When the removal of CF₃ from gaseous CF₃CH₂CHF₂ to leave CHF₂CH₂ (parent molecule: 1,1,1,3,3-pentafluoropropane) is calculated with PBE0-D3(BJ)//ωB97X-D3(BJ) (remark: not checked against measurements), the energy required to break the bond at T = 0 K is 4.06 eV.

When the gas-phase dissociation Si(NH2)(NMe2)3 → Si(NH2)(NMe2)2 + NMe2 is calculated with PBE0-D3(BJ)//ωB97X-D3(BJ) (remark: not checked against measurements), the energy required to break the bond at T = 0 K is 4.00 eV.

When the gas-phase dissociation IrF → Ir + F is calculated with B2GP-PLYP-D3(BJ)//ωB97X-D3(BJ) (remark: not checked against measurements; includes a large, rough spin-orbit shift), the energy required to break the bond at T = 0 K is 3.99 eV.

When the reaction RhHCl(g) → RhCl(g) + H(g) is calculated with r2SCAN-D4//ωB97X-D3(BJ) (remark: not checked against measurements), the energy required to break the bond at T = 0 K is 2.67 eV.

When the gas-phase dissociation Ta(NtBu)(NEt2) → Ta(NtBu) + NEt2 is calculated with ωB97M-V//ωB97X-D3(BJ) (remark: not checked against measurements), the energy required to break the bond at T = 0 K is 3.67 eV.

We ran ωB97M-V//ωB97X-D3(BJ) on the gas-phase dissociation Mg(OEt)2 → Mg(OEt) + OEt (remark: not checked against measurements; a structure keeps a stray imaginary mode) and found that its energy required to break the bond at T = 0 K is 4.02 eV.

When the removal of PF₃ from gaseous Rh(PF₃)₃ to leave Rh(PF₃)₂ is calculated with PBE0-D3(BJ)//ωB97X-D3(BJ) (remark: not checked against measurements), the energy required to break the bond at T = 0 K is 1.41 eV.

We ran PBE0-D3(BJ)//ωB97X-D3(BJ) on the reaction MnBr(CO)(g) → Mn(CO)(g) + Br(g) (remark: not checked against measurements; a ligand is only loosely held, with no true bond) and found that its energy required to break the bond at T = 0 K is 3.91 eV.

When the gas-phase dissociation CoBr(CO)3 → Co(CO)3 + Br is calculated with r2SCAN-D4//ωB97X-D3(BJ) (remark: not checked against measurements; a ground state's spin is unsure), the energy required to break the bond at T = 0 K is 2.88 eV.

We ran B2GP-PLYP-D3(BJ)//ωB97X-D3(BJ) on the gas-phase dissociation BH(OH2) → BH + H2O (remark: not checked against measurements; a structure keeps a stray imaginary mode; the neutral has a lower form) and found that its energy required to break the bond at T = 0 K is 0.30 eV.

We ran CCSD(T)//ωB97X-D3(BJ) on the gas-phase dissociation GaMe2(NCO) → GaMe(NCO) + CH3 (remark: not checked against measurements) and found that its energy required to break the bond at T = 0 K is 3.26 eV.

We ran CCSD(T)//ωB97X-D3(BJ) on the gas-phase dissociation Hf(NH2)2(NMe2) → Hf(NH2)(NMe2) + NH2 (remark: not checked against measurements) and found that its energy required to break the bond at T = 0 K is 4.17 eV.

When the reaction CH₃OO(g) → OCH₃(g) + O(g) (parent molecule: methylperoxyl radical) is calculated with r2SCAN-D4//ωB97X-D3(BJ) (remark: not checked against measurements), the energy required to break the bond at T = 0 K is 2.67 eV.

When the gas-phase dissociation HfCl3(Me-amd) → HfCl2(Me-amd) + Cl (Me-amd: N,N'-dimethylacetamidinato) is calculated with B2GP-PLYP-D3(BJ)//ωB97X-D3(BJ) (remark: not checked against measurements), the energy required to break the bond at T = 0 K is 5.28 eV.

When the gas-phase dissociation ScH2(OH) → ScH2 + OH is calculated with ωB97M-V//ωB97X-D3(BJ) (remark: not checked against measurements), the energy required to break the bond at T = 0 K is 5.56 eV.

We ran PBE0-D3(BJ)//ωB97X-D3(BJ) on the reaction ClF₂(g) → ClF(g) + F(g) (remark: not checked against measurements) and found that its energy required to break the bond at T = 0 K is 0.96 eV.

When the removal of CO from gaseous MnI(CO)₄ to leave MnI(CO)₃ is calculated with PBE0-D3(BJ)//ωB97X-D3(BJ) (remark: not checked against measurements; a ground state's spin is unsure), the energy required to break the bond at T = 0 K is 1.29 eV.

When the gas-phase dissociation ReOF → ReF + O is calculated with CCSD(T)//ωB97X-D3(BJ) (remark: not checked against measurements; some of this molecule's thresholds have a large triples correction; a ground state's spin is unsure), the energy required to break the bond at T = 0 K is 6.63 eV.

We ran ωB97M-V//ωB97X-D3(BJ) on the gas-phase dissociation GaMe(NHMe) → GaMe + NHMe (remark: not checked against measurements) and found that its energy required to break the bond at T = 0 K is 1.73 eV.

We ran ωB97M-V//ωB97X-D3(BJ) on the removal of CH₂F from gaseous CH₂FCHF₂ to leave CHF₂ (parent molecule: 1,1,2-trifluoroethane) (remark: not checked against measurements) and found that its energy required to break the bond at T = 0 K is 4.01 eV.

When the gas-phase dissociation TiCpMe2 → TiCpMe + CH3 is calculated with PBE0-D3(BJ)//ωB97X-D3(BJ) (remark: not checked against measurements), the energy required to break the bond at T = 0 K is 2.43 eV.

When the gas-phase dissociation CH2(SiMe3)2 → (CH3)2SiCH2Si(CH3)3 + CH3 (parent molecule: bis(trimethylsilyl)methane) is calculated with PBE0-D3(BJ)//ωB97X-D3(BJ) (remark: not checked against measurements), the energy required to break the bond at T = 0 K is 3.76 eV.

When the gas-phase dissociation ZrCl(NH2)2 → ZrCl(NH2) + NH2 is calculated with CCSD(T)//ωB97X-D3(BJ) (remark: not checked against measurements; a ground state's spin is unsure), the energy required to break the bond at T = 0 K is 4.63 eV.

When the gas-phase dissociation SiF3(OSiMe3) → SiF2(OSiMe3) + F is calculated with PBE0-D3(BJ)//ωB97X-D3(BJ) (remark: not checked against measurements), the energy required to break the bond at T = 0 K is 6.79 eV.

When the reaction BH(OH)(g) → B(OH)(g) + H(g) is calculated with PBE0-D3(BJ)//ωB97X-D3(BJ) (remark: not checked against measurements), the energy required to break the bond at T = 0 K is 2.50 eV.

We ran ωB97M-V//ωB97X-D3(BJ) on the gas-phase dissociation SnCl(OEt) → SnCl + OEt (remark: not checked against measurements; a structure keeps a stray imaginary mode) and found that its energy required to break the bond at T = 0 K is 3.38 eV.

We ran PBE0-D3(BJ)//ωB97X-D3(BJ) on the gas-phase dissociation EtNH2 → C2H5 + NH2 (parent molecule: ethylamine) (remark: not checked against measurements) and found that its energy required to break the bond at T = 0 K is 3.48 eV.

We ran B2GP-PLYP-D3(BJ)//ωB97X-D3(BJ) on the gas-phase dissociation Mo(CO)3(PMe3) → Mo(CO)2(PMe3) + CO (remark: not checked against measurements) and found that its energy required to break the bond at T = 0 K is 1.94 eV.

When the gas-phase dissociation RhH(PF3)2 → Rh(PF3)2 + H is calculated with r2SCAN-D4//ωB97X-D3(BJ) (remark: not checked against measurements), the energy required to break the bond at T = 0 K is 2.76 eV.

We ran PBE0-D3(BJ)//ωB97X-D3(BJ) on the gas-phase dissociation BF3(NCMe) → BF2(NCMe) + F (NCMe: acetonitrile) (remark: not checked against measurements) and found that its energy required to break the bond at T = 0 K is 5.58 eV.

When the gas-phase dissociation Si(OEt)2 → Si(OEt) + OEt is calculated with PBE0-D3(BJ)//ωB97X-D3(BJ) (remark: not checked against measurements; a structure keeps a stray imaginary mode), the energy required to break the bond at T = 0 K is 4.50 eV.

When the gas-phase dissociation MeSO3H → CH3SO3 + H (parent molecule: methanesulfonic acid) is calculated with B2GP-PLYP-D3(BJ)//ωB97X-D3(BJ) (remark: not checked against measurements), the energy required to break the bond at T = 0 K is 4.54 eV.